According to DFT (PBEsol), Ba3In2O5Se (P4/mmm) has an average volume per atom of 18.5 Å³ per atom.
According to PET-OMat-S (machine-learned potential), MgPb2SSe2 (P3m1) has an average volume per atom of 25.8 Å³ per atom.